[r²SCAN] orthorhombic ordered In₀.₇₅Al₀.₂₅As₀.₂₅Sb₀.₇₅ (Pmm2, orthorhombic), Ge on the Al site, substitution level 1/4: theoretical gap between filled and empty levels = 0.000 eV
[r2SCAN50] ScGa3Al2N6 (R3), neutral Al vacancy (site 1 of 2), 48-atom cell: theoretical gap between filled and empty levels = 3.721 eV, net spin moment of the cell = 3 μB, largest spin moment on one atom = 0.684 μB